Computed values

SCAN run on NbTa2Li6O6 in P-31m (remark: doubtful: it includes the strain energy of another functional's geometry) finished: excess enthalpy over a mechanical mixture of P-3m1 Li2TaO2 and P-3m1 Li2NbO2 = -1.993 meV/atom